Simulation summary

| Compound | Symmetry | System | Theory | Remark | Result |
|---|---|---|---|---|---|
| monoclinic Pt₂TaS₃Te₃ | No. 8 | - | r2SCAN+D3(BJ) | - | density of states within about 0.4 eV of the Fermi energy 0.423 states/eV per atom; maximum phonon frequency at Γ (simulation cell) 383.9 1/cm |
| cubic Cu₃CrSe₄ | No. 215 | - | MS-B86bl | - | density of states within about 0.4 eV of the Fermi energy 0.390 states/eV per atom; DOS spin polarization near EF 55.95 %; maximum site-projected spin moment 1.707 μB |
| tetragonal Al₃CuRhPt | No. 139 | - | DFT (PBEsol) | - | density of states within about 0.4 eV of the Fermi energy 0.381 states/eV per atom; maximum phonon frequency at Γ (simulation cell) 344.6 1/cm |
| orthorhombic MoNb₂CN₂ | No. 38 | - | TM | - | density of states within about 0.4 eV of the Fermi energy 0.208 states/eV per atom |
| orthorhombic CuAuBa₂As₂ | No. 38 | - | DFT (PBEsol) | - | density of states within about 0.4 eV of the Fermi energy 0.202 states/eV per atom |
| monoclinic Pd₃Pt₆ScY₂ | No. 12 | biaxial ε∥ = +1.5%, (010) plane | optB88-vdW | - | density of states within about 0.4 eV of the Fermi energy 0.709 states/eV per atom; E(ε) − E(0) 6.817 meV per atom; mean biaxial stress (tension positive) 4.221 GPa |
| monoclinic Sc₆P₃TeSe₂ | No. 12 | - | hybrid DFT (HSE06) | - | density of states within about 0.4 eV of the Fermi energy 0.323 states/eV per atom |
| In2Ga5N4As3 | Cm | - | hybrid DFT (HSE06) | - | density of states within about 0.4 eV of the Fermi energy 0.040 states/eV per atom |
| orthorhombic In₃Ni₃Rh₃ScY₂ | No. 44 | biaxial ε∥ = +0.5%, (010) plane | DFT (r2SCAN) | - | density of states within about 0.4 eV of the Fermi energy 0.641 states/eV per atom; E(ε) − E(0) 0.536 meV per atom; mean biaxial stress (tension positive) 0.938 GPa |
| trigonal Mo₃TiS₆Te₂ | No. 156 | - | BEEF-vdW | - | density of states within about 0.4 eV of the Fermi energy 0.197 states/eV per atom |
| LaNiO3 | R-3c | - | optB88-vdW | - | density of states within about 0.4 eV of the Fermi energy 0.346 states/eV per atom; DOS spin polarization near EF -8.70 %; maximum site-projected spin moment 0.213 μB |
| cubic NiCu₃Ru₄P₄ | No. 215 | same cell size and shape as Ru₄NiPd₃P₄ | DFT (PBEsol) | doubtful | density of states within about 0.4 eV of the Fermi energy 0.442 states/eV per atom |
| orthorhombic Al₆Ga₃ZrHf₂ | No. 69 | biaxial ε∥ = +0.8%, (001) plane | DFT (r2SCAN) | - | density of states within about 0.4 eV of the Fermi energy 0.287 states/eV per atom; E(ε) − E(0) 2.030 meV per atom; mean biaxial stress (tension positive) 2.296 GPa |
| Ti3Ta6Mo2W | Immm | - | r2SCAN+SOC | - | density of states within about 0.4 eV of the Fermi energy 1.100 states/eV per atom |
| tetragonal Zn₂Ni₃CoSc₆ | No. 107 | biaxial ε∥ = -0.8%, (001) plane | optB86b-vdW | - | density of states within about 0.4 eV of the Fermi energy 0.721 states/eV per atom |
| BaSrInGaAl2 | Imm2 | - | r2SCAN+D3(BJ)+SOC | - | density of states within about 0.4 eV of the Fermi energy 0.287 states/eV per atom |